{"compound": "Li2BeSiTe4", "space_group": "P1, #1", "system": "+1.5% biaxial strain in the (001) plane", "method": "HSE", "calculated band gap [eV]": 1.25}
{"compound": "Nb4Pt3Rh", "space_group": "Pmmm, #47", "method": "SCAN+rVV10", "calculated band gap [eV]": 0.00}
{"compound": "CsBiSSe", "space_group": "R3m", "system": "+1.6% biaxial strain in the (0001) plane", "method": "HSE", "calculated band gap [eV]": 1.58}
{"compound": "Cd2AlNS2", "space_group": "Cmc21, #36", "system": "on the lattice of Zn2AlNS2", "method": "r²SCAN+rVV10", "calculated band gap [eV]": 2.53}
{"compound": "Ti6Y2N", "space_group": "P-3m1, #164", "system": "at 4.5 GPa", "method": "r²SCAN+SOC", "calculated band gap [eV]": 0.00}
{"compound": "Ag5In2", "space_group": "Cccm, #66", "method": "HSE", "calculated band gap [eV]": 0.00}
{"compound": "LaAuGa2Al4", "space_group": "P4/mmm", "method": "HSE", "calculated band gap [eV]": 0.00}
{"compound": "Mg2Sc2O5", "space_group": "P63/mmc, #194", "system": "-1.5% uniaxial strain along [1-100]", "method": "HSE", "calculated band gap [eV]": 4.54}